DFT results

At the r2SCAN+rVV10 level, trigonal SnTmCsCl6 (space group P312) shows an energy of formation of -2.13 eV per atom.

According to r2SCAN+U, tetragonal MoVCrO6 (space group P42nm) has an electrons per atom (filled shells, O 2p) of 4.9 and a band centre from the valence band top (filled shells, O 2p) of -3.73 eV.